First-principles data

| Compound | Symmetry | Case | Theory | Remark | Result |
|---|---|---|---|---|---|
| cubic diamond (carbon) | - | point defect Ti_C, μ_tot(q = +1) = 1 μB, μ_tot(q = 0) = 0 μB | DD-r²SCAN | such barriers missed their lab check, and real ones can be far lower | ΔEb for hole capture, q = 0 (classical, from potential energy curves along the configuration coordinate) 0.01 eV; Marcus barrier for hole capture in charge state 0 0.01 eV |
| interstitial N atom in the subsurface layers of the Si/Ti-terminated TiSi(210) slab | - | axes b < c < a, the most weakly bound atom of an adsorbed layer of 10.3 N atoms/nm² (10 per cell), with the others left on the surface, most stable site up to 2.15 Å deep | rev-vdW-DF2 | the layer reconstructs the surface, and other reconstructions may be lower | maximum displacement of a substrate atom due to all N atoms in the supercell 1.78 Å; elastic energy stored in the cell's host lattice by all its nitrogen atoms 8.07 eV |
| the transition state for diffusion of N into the Ru(10-11) surface | - | the most weakly bound atom of an adsorbed layer of 10.6 N atoms/nm² (7 per cell), with the others left on the surface, between its most stable site up to 2.15 Å deep and that 2.15 to 4.3 Å deep | rev-vdW-DF2 | - | perpendicular height of nitrogen measured from the outermost atoms of the clean surface -2.56 Å; nearest N–Ru separation 1.84 Å; distance from N to its nearest N neighbor in the adlayer 4.31 Å; Bader charge of the nitrogen atom -0.88 e |
| homogeneous gas reaction in which NiCl2 and AlH(CH3)2 swap ligands to yield NiHCl and Al(CH3)2Cl | - | - | PBE0-D3(BJ)//ωB97X-D3(BJ) | not checked against measurements | enthalpy change of the reaction at 298 K -27.0 kJ mol⁻¹ |
| monoclinic ZrO2 | P21/c | Ti on Zr's site next to a vacancy of O, charge +1, spin 1/2, on the O site with 3 Zr at a mean 2.09 Å, about C1 symmetry, nucleus: Zr with 6 O at 2.00 to 2.25 Å, 3.59 Å from the atom with the most spin | PBEsol on HSE06 geometries | - | spin-up minus spin-down electron count in the atom's Voronoi cell 0.055 electrons |
| Zr at a Σ = 13 (510)[001] symmetric tilt GB in face-centred cubic Cu | - | area per solute atom of 0.98 nm² | r2SCAN | not checked against measurements | FS segregation energy with the solute in its most stable site on either fracture surface, substitutional site in bulk Cu as zero (negative = bound) -0.58 eV |
| baddeleyite-type hafnium oxide | - | N_O-Ta_Hf pair, 3-fold Hf-coordinated O site, mean distance 2.08 Å, total magnetic moment 1 μB for q = +3 and 0 μB for q = +2, metastable configuration for q = +3 | HSE06 | one charge is never the lowest (negative U); the pair isn't bound at some charges; such values missed their lab check | energy released on relaxing charge state +3 from the equilibrium geometry of charge state +2 to its own 1.28 eV; HR factor, q = +3, starting at the q = +2 geometry 32; effective harmonic phonon energy of the q = +3 potential energy curve in the +3/+2 configuration coordinate diagram 35 meV; energy released on relaxing charge state +2 from the equilibrium geometry of charge state +3 to its own 1.33 eV; HR factor, q = +2, starting at the q = +3 geometry 33; effective harmonic phonon energy of the q = +2 potential energy curve in the +3/+2 configuration coordinate diagram 35 meV |
| α-cristobalite SiO2(101) with 4.9 single silanols per nm² | - | band of the Si-O stretch of OH bonded to Si (mixed with the bend of OH bonded to Si; motion of the slab's own bonds; the higher in wavenumber of 2 such; one mode per cell) at the reacting site before the step Zr-O-H* + Hf(NMe2)4 → Zr-O-Hf(NMe2)3* + HNMe2 (earlier: ZrCl4 binds at O-H and loses Cl as HCl, then H2O replaces the grafted group's Cl with OH, releasing HCl (three times)), 1.6 nm² cell | r²SCAN+rVV10 | not checked against measurements | out-of-plane IR intensity per cell 18 km/mol |
| beta-silicon nitride | - | O_N-v_N pair, on N bonded to 3 Si at 1.73 Å on average and N bonded to 3 Si at 1.74 Å on average, magnetization 0 μB per cell at charge +2 and 1 μB per cell at charge +1, not the lowest-energy form at charge +1 | r2SCAN | one charge is never the lowest (negative U); the pair isn't bound at some charges | configuration coordinate displacement ΔQ for the +2/+1 transition 1.82 amu^½ Å; largest single-atom relaxation between charge states +2 and +1 0.17 Å |
| clean Cu2O(111) | - | Ga atom (in C2H6Ga; bonded to 2 C, and to 2 O of the surface) of reacted GaMe3 (split into C2H6Ga (on O) and CH3O (with O from the slab, with no bond to the surface)), surface coverage 0.81 nm⁻² | r²SCAN+rVV10 | another termination may be more stable; the surface is metastable, as it has a lower form; includes a rearrangement of the slab; other products may be lower | d(Ga–C) 1.96 Å; shortest Ga–O_surf bond distance 1.97 Å; longest adsorbate–surface Ga–O bond 1.98 Å; Δz above the uppermost heavy atom of the adsorbate-free surface 1.6 Å |
| pristine Pt(111) | - | band of the symmetric Mo-Cl stretch of Cl bonded to Mo (one mode per cell) at the reacting site after the step MoO2Cl2 → MoOCl2* + O*, simulation cell of 1.1 nm² | r²SCAN+rVV10 | such values missed their lab check in r2SCAN+rVV10; the product may have lower forms | harmonic vibrational frequency 365 1/cm |
| clean α-Al2O3(0001) surface | - | band of the rock of CH3 bonded to Si (the higher in wavenumber of 2 such; 2 modes per cell) at the reacting site after the step SiMe2(NMe2)2 → SiMe2(NMe2)* + NMe2*, simulation cell of 1.4 nm² | PBEsol | such values missed their lab check in r2SCAN+rVV10; other bonds also changed, which the equation doesn't show; the product may have lower forms | harmonic band position averaged over modes with intensities as weights 834 1/cm |
| Mo(110) surface with a 1/2 ML (2×1) oxygen overlayer in threefold sites | - | N atom (in C4H10N; bonded to 2 C, and to 2 Mo of the surface) of reacted Hf(NEt2)4 (split into C12H30HfN3 (on O) and C4H10N (on Mo)), surface coverage 0.55 nm⁻² | PBEsol ΔSCF on r²SCAN+rVV10 geometries | its lab check passed, but had no case like this; other products may be lower | N 1s core-level binding energy (CLBE, Fermi-level reference, aligned to one measured peak) 398.26 eV |
| elementary reaction Ta(NH)I3* + H* → Ta(NH)I2* + HI* on ε-TaN(10-11) with N termination | - | - | harmonic transition-state theory on optB88-vdW//rev-vdW-DF2 | the same calculation in rev-vdW-DF2 missed its lab check on barriers; a pose with a barely broken bond is lower; the barrier may be far too high, as the path may not begin at the reactant's lowest pose | lg(kf/s⁻¹) at 200 °C, site-normalised, unit coverages -13.9; lg(kf/s⁻¹) at 300 °C, site-normalised, unit coverages -9.2; lg(kf/s⁻¹) at 400 °C, site-normalised, unit coverages -5.8 |
| adsorbed CH3CH2CH2C on θ-CuAl2(101) with mixed Al/Cu termination | - | - | rev-vdW-DF2 | - | closest C(ads)–Al(surf) contact 1.96 Å; closest C(ads)–Cu(surf) contact 1.96 Å; longest carbon-carbon bond length in the adsorbate 1.54 Å |
| gas-phase dissociative ionization e⁻ + Cr(CO)5(CNMe) → Cr(CO)4(CNMe)⁺ + CO + 2 e⁻ | - | CNMe: methyl isocyanide | ωB97M-V//ωB97X-D3(BJ) | far from the other functionals; the double hybrid and the other functionals disagree; a ground state's spin is unsure | thermodynamic threshold energy at 0 K 8.13 eV |
| bare Al(111) | - | surface Al atom (bonded to H and 9 Al; 0.2 Å above the adsorbate-free surface's top heavy atom) beside the adsorbed product of the step NH2* → NH* + H* (earlier: NH2 is adsorbed alone), coverage 0.91 per nm² | r²SCAN+rVV10 | the product may have lower forms | d(Al–H) 1.62 Å; shortest Al–Al bond 2.78 Å; d_max(Al–Al) 3.00 Å |
| hexagonal tantalum diboride (TaB2) | P6/mmm, hexagonal | vacancy-mediated Sb diffusion, on the Ta sublattice, in a pair with one Ta vacancy | optB86b-vdW on r²SCAN geometries | not checked against measurements | impurity–vacancy binding energy (positive if attractive) 0.42 eV |
| h-boron nitride | - | point defect Br_N | DD-RSH-CAM | a charge may not be stable | lowest stable net charge -3 e |
| anatase TiO2 with 1 Lu for Ti and 1 interstitial H in 16 formula units | - | lowest arrangement found, stress-free, space group Pm, the ideal anatase cell's axes a ≤ b, single domain at 0 K and fixed strain | PBEsol | the same calculation in r2SCAN+rVV10 missed its lab check; seems to include a switch that may be irreversible | effective dielectric constant along the a axis over a ±1 MV/cm field range 81.0; a-axis polarisation induced by a field of 1 MV/cm in the less polarisable sense 5.14 μC/cm²; energy storage density at 1 MV/cm along the a axis, in the stiffer sense 2.53 J/cm³; a-axis polarisation induced by a field of 1 MV/cm in the more polarisable sense 9.02 μC/cm²; capacitive energy density at an a-axis electric field of 1 MV/cm with the softer polarity 3.49 J/cm³ |
| In-Ga-Zn oxide (amorphous, 1:3:2 metal atomic ratio) | - | In atom (neighbours O at 2.07, 2.13, 2.16, 2.17 and 2.22 Å; nearest metal Ga at 2.97 Å; 5.39 Å from the defect) at an O vacancy with one H 3.9 Å away (charge 0; as H on metal; the missing O was bonded to 2 Ga and 1 Zn; the metals nearest to the vacant site are Zn at 1.4 Å, Ga at 1.9 Å, Ga at 2.3 Å, Zn at 3.1 Å and Zn at 3.7 Å) | HSE06 on r²SCAN geometries | a learned potential made the glass; this form is never the stable one in HSE06 | spin-up minus spin-down s-electron count in the atomic PAW sphere 0.001 electrons; p contribution to the atom's net spin in its projector augmented-wave (PAW) sphere 0.001 electrons; d-orbital spin population in the atom's PAW sphere 0.001 electrons |
| AlN(10-10) with one OH adsorbed at each top-layer Al site and one H at each top-layer N site | - | surface O atom (bonded to Al, and to Si of the adsorbate; level with the adsorbate-free surface's top heavy atom) beside the adsorbed product of the step O-H* + Si2Cl6 → O-Si(SiCl3)Cl2* + HCl (SiCl3 = trichlorosilyl), surface coverage 1.08 nm⁻² | HSE06 ΔSCF on r²SCAN+rVV10 geometries | its lab check passed, but had no case like this; the surface is metastable, as it has a lower form; the product may have lower forms | EB(O 1s) (adsorbate-free surface E_vac = 0, calibrated to one experimental line) 536.37 eV |
| amorphous gallium-zinc oxide (2:1 Ga:Zn) | - | O atom (neighbours Ga at 1.80 Å (which has 3 O), Zn at 1.98 Å (5 O), Zn at 1.98 Å (5 O); 2.04 Å from the defect) at an O vacancy with one H 3.6 Å away (charge 0; as H on metal; the missing O was bonded to 2 Ga and 1 Zn; the metals nearest to the vacant site are Ga at 1.6 Å, Ga at 1.8 Å, Zn at 2.1 Å, Ga at 3.2 Å and Ga at 3.3 Å) | HSE06 on r²SCAN geometries | a learned potential made the glass; this form is never the stable one in HSE06 | spin-up minus spin-down s-electron count in the atomic PAW sphere 0.003 electrons; p contribution to the atom's net spin in its projector augmented-wave (PAW) sphere 0.066 electrons |
| amorphous In-Zn oxide (In:Zn = 5:1) | - | O atom (bonded to 4 In at 2.18 to 2.38 Å), defect-free, quenched sample 6 | r2SCAN | such values missed their lab check; a learned potential made the glass | C_Q(¹⁷O) -1.94 MHz; ηQ 0.79 |